First-principles data

With r2SCAN, we obtain for Au3K2FrSb2 [R-3m] an enthalpy of formation of -0.56 eV atom⁻¹.